DFT results

With DFT-r2SCAN, we obtain for carbon in the (001) face of silicon at +2.4 percent strain with the arsenic chemical potential set to Δμ = −0.38 eV a surface energy per unit area of 0.894 J/m^2, a clearing chemical potential of -0.909 eV, a mean surface stress of 1.99 N/m and a distance in chemical potential to a phase boundary of 0.49 eV.